DFT results

Ba-Pd-Au-Zn compound BaPdAuZn in R3m
functional: r2SCAN meta-GGA
formation energy per atom: -0.62 eV/atom

barium silver sulfide (BaAgS5) in C2/c
functional: r2SCAN+rVV10
density ρ: 3.98 g/cm^3

cesium rubidium thallium bromide (CsRbTl2Br8) in I-4
functional: r2SCAN+rVV10
V/N: 38.9 A^3/atom

Pd2InGe in P21/m
functional: r2SCAN meta-GGA
In NQCC (absolute value): 154 MHz
highest zero-field quadrupole resonance frequency of the In nuclei: 25.4 MHz
principal EFG component Vzz at the Ge site: -7.42 ×10²¹ V/m²
Ge-site field-gradient asymmetry parameter: 0.38
Ge NQCC (absolute value): 35.1 MHz
highest zero-field quadrupole resonance frequency of the Ge nuclei: 5.79 MHz

barium arsenide (BaAs2) in P21/c
functional: r2SCAN+rVV10 shifted to the HSE06 gap
RI at 589 nm (almost normal to the bc plane): 3.32
refractive index at 589 nm for light polarized along b: 3.94
index of refraction at 589 nm for light polarized 6° from the c-axis: 4.03

manganese indium aluminum sulfide (MnIn2AlS6) in C2/c
functional: r2SCAN meta-GGA
C44: 39.8 GPa
C55: 27.4 GPa
C66: 16.1 GPa
C15: 2.2 GPa
C25: 14.3 GPa
C35: -8.4 GPa

Y-Mg-Pd compound Y2Mg3Pd4 in P-3m1
functional: r2SCAN meta-GGA
number of 4d electrons per yttrium atom in filled states: 2.2
occupied Y 4d band center relative to the Fermi level: -2.50 eV
number of 4d electrons per palladium atom in filled states: 9.4
occupied Pd 4d band center relative to the Fermi level: -3.28 eV

potassium neptunium boride (KNpB12) in Fm-3m
functional: r2SCAN meta-GGA
ε2^inter(3 eV): 7.7
ε2^inter(5 eV): 8.1